Q: What does B3LYP-D4/C-PCM with no outer waters give for the monocation [Ce(OH)₃(H₂O)₄]⁺ in water solution (PBPY-7, singlet)?
A: The shortest bond distance r(Ce–OH) is 2.144 Å, the greatest cerium–oxygen distance to coordinated OH⁻ is 2.152 Å, the shortest Ce–OH2 bond length is 2.562 Å and the longest Ce–OH2 bond length is 2.610 Å.

Q: What does optB88-vdW//rev-vdW-DF2 give for Ir(111) slab with a NH₃ adsorbate layer (slab cell with a surface area of 1.03 nm²)?
A: The mean adsorption energy (per adsorbate, negative for favorable adsorption) at a surface density of 7.8 nm⁻² is -0.57 eV.

Q: What does ωB97M-V/SMD//B3LYP-D4 give for the aqueous reaction H2O + SiH2(GeH3)2 → SiH(OH)(GeH3)2 + H2 (undissociated molecules at 1 mol/L in pure water, no explicit solvent) (remark: checked against only a few measurements)?
A: The change in Gibbs energy on reaction at 25 °C is -44.1 kJ/mol and the electronic energy of reaction is -31.4 kJ/mol.

Task: estimate the transition-state theory on r²SCAN+rVV10 result for (dimethylamino)trimethylsilane adsorbed on low-cristobalite SiO₂(101) carrying 4.9 single (non-geminal) silanols per nm² (in-plane cell area 1.63 nm²) (remark: not checked against measurements).
Answer: Arrhenius activation energy of molecular desorption at 250 °C 0.93 eV, log10 A (s⁻¹), molecular desorption, 250 °C 18.1, decadic logarithm of the molecular desorption rate constant in s⁻¹ at 150 °C 6.9, decadic logarithm of the molecular desorption rate constant in s⁻¹ at 250 °C 9.1, decadic logarithm of the molecular desorption rate constant in s⁻¹ at 350 °C 10.5 and decadic logarithm of the molecular desorption rate constant in s⁻¹ at 450 °C 11.5

Task: estimate the r²SCAN+rVV10 result for a 5-layer stack of WS2 in AbA CaC AbA BcB CbC stacking (stacking order: bottom → top, anions: uppercase).
Answer: a (fixed at the monolayer value) 3.173 Å

Q: What does r2SCAN meta-GGA give for an O atom (bonded to 2 Ga and 1 Zn; 3.62 Å from the defect) at interstitial H (charge -1; as a hydroxyl; nearest metals Zn at 2.3 Å, Ga at 2.5 Å, Ga at 2.5 Å, Zn at 2.6 Å and Zn at 2.8 Å) in amorphous In-Ga-Zn oxide (In:Ga:Zn = 2:1:2) (remark: such values missed their lab check; a learned potential made the glass; metals trap two of the electrons, and in HSE06 such forms are almost never as stable as charge +1)?
A: The ¹⁷O NMR quadrupolar coupling parameter C_Q is 5.46 MHz and the quadrupole asymmetry parameter η is 0.46.

Q: What does r2SCAN meta-GGA give for a Be-for-Ga substitution (BeGa) in ZnInGaO₄ (#160) (ordered cell, defect charge -1)?
A: The on-site spring constant k_min of beryllium in the most compliant direction is 9.3 eV/Å², the on-site IFC of Be (intermediate axis) is 9.3 eV/Å² and the maximum principal value of the onsite force-constant tensor Φii of the beryllium atom is 13.7 eV/Å².

Q: What does DFT (PBEsol) give for Na on a lattice site (NaC) in diamond (C) (charge q = 0, 2S = 3) (remark: from a small supercell, whose images affect the defect strongly; rough, as a distortion around the defect is nearly unstable)?
A: The spring constant along the Na–C axis for each of the 3 nearest C atoms is 18.5 eV/Å² and the k_stretch(Na–C) for the 4th nearest C is 16.8 eV/Å².

Task: estimate the r²SCAN + T-matrix and Boltzmann transport result for a B-for-Mg substitution (BMg) in rock salt MgO (neutral, off-center B, 1 unpaired electron, defect concentration 1×10²⁰ cm⁻³) (remark: this method missed its lab check; leaves out scattering by the defect's spin or reorientation).
Answer: lattice thermal conductivity κL at 300 K in the mass-only approximation for defect scattering 51.4 W/m-K and κL (300 K, defect IFC perturbation only) 39.5 W/m-K

Q: What does DFT (PBEsol) give for a single Pd adatom on bare TiN(111), ending in Ti (unreacted with the surface) (remark: the same calculation in r2SCAN+rVV10 missed its lab check; the program warned about an electronic state; the slab's magnetism may be an artefact)?
A: The single-atom adsorption strength relative to the gas-phase atom (higher = more strongly bound) is 5.03 eV.

Q: What does r²SCAN+rVV10 give for the etch step *AlF + HCl(g) → *AlF-Cl + H (on 1 O) (HCl splitting its H-Cl bond) on amorphous Al2O3 with 7.2 F per nm² (at a site with one Al that starts bonded to F at 1.78, O at 1.80, O at 1.88, O at 1.88 and O at 1.88 Å, 1.11 nm² cell) (remark: a surface atom is also pulled from its site; one patch of a glass that a learned potential made; one site of one small amorphous model; the surface is metastable, as it has a lower form; charges from the smooth valence density)?
A: The total Bader charge Q of the gas-derived atoms in the adsorbed-product structure is -0.13 e.

Q: What does HSE06 on r²SCAN+rVV10 geometries give for polar o-Hf₀.₅Zr₀.₅O₂ with 6.25% of the cations replaced by Ge (epitaxial constraint: polar phase (001), biaxial strain +1%, orientation of lowest energy for this phase, 1 SQS, Hf₁₅Zr₁₅Ge₂O₆₄) (remark: not checked against measurements)?
A: The energy difference from the polar Pca2_1 film, E − E_film(Pca2_1) is -4.0 meV per formula unit.

Task: estimate the PW6B95-D3(BJ)//ωB97X-D3(BJ) result for the reactant complex of the gas-phase oxidative addition CuCp + Si2H6 → Cu(SiH3)2Cp (singlet spin state) (remark: not checked against measurements).
Answer: enthalpy minus the summed enthalpies of the isolated reactants, all at 298 K -114.2 kJ/mol

Q: What does PBEsol + Landauer transport give for the Σ9 (114)[1-10] symmetric tilt grain boundary in bcc Mo (remark: the same calculation in r2SCAN missed its lab check)?
A: The area-specific resistance is 0.841 fΩ m², the R̄ is 51.6 % and the Landauer–Büttiker conductance per unit area is 0.6136 ×10¹⁵ S/m².

Q: What does LAK + defect scattering theory give for a Pt-for-Rh substitution (PtRh) in RhSi (#62) (remark: not checked against measurements; only the initial slope, as a whole at.% may add far less; may not be converged with the cell's size)?
A: The Tr(Δρ0)/(3c) (c → 0) is 39.4 μΩ cm per at.%.

Q: What does DFT (PBEsol) give for an interstitial C atom at the Σ5 (310)[001] symmetric tilt boundary of L1₂ Al₃Sc (solute coverage of one atom per 1.06 nm²) (remark: not checked against measurements)?
A: The Δ(2γ_int) per solute atom in the Rice-Wang model, solute at its most stable site on either fracture surface (negative = embrittling) is 0.04 eV.